Simulation summary

Rb3ZnH5 (rubidium zinc hydride) [I4/mcm], antimony replacing zinc, 1 in 4 / HSE06 (remark: doubtful) / calculated largest E_g near the Fermi energy: 1.357 eV
ordered In0.5Al0.5Te(11-20) slab [R3m], 6.1 Å film / BEEF-vdW / ionization potential (IP): 4.84 eV
KTlS (potassium thallium sulfide) [P21/m], neutral thallium antisite on the potassium site, 36-atom cell / HSE06 / average outward breathing displacement of the defect's nearest neighbours: -0.005 Å / maximum host-atom displacement Δr_max: 0.101 Å
Mg2CoZn3 intermetallic [R-3m], neutral magnesium vacancy, 24-atom cell / r2SCAN / density of states within about 0.4 eV of the Fermi energy: 0.465 states/eV per atom
Y2CrMnO6 (yttrium chromium manganese oxide) [P21/c], neutral chromium antisite on the yttrium site, 40-atom cell, from the pure elements / HSE06 (remark: not the ground state; doubtful: it includes the strain energy of another functional's geometry) / E_form: 5.20 eV
Ag5Cu2 intermetallic [I4/mmm], (110) slab, 10.0 Å film / r2SCAN+SOC / density of states within about 0.2 eV of the Fermi energy: 0.309 states/eV per atom
Y4Ag3Zn [P4/mmm], Sn substituting for Zn, 1 in 4 / PBEsol / density of states within about 0.4 eV of the Fermi energy: 0.858 states/eV per atom
RhPtSi [F-43m], Fe substituting for Pt, 1 in 8 / PBEsol / density of states within about 0.4 eV of the Fermi energy: 0.461 states/eV per atom / electron spin polarization in an energy window around E_F: -29.37 % / total spin magnetic moment of the cell: 2.235 μ_B / max. atomic spin moment m_s: 2.218 μ_B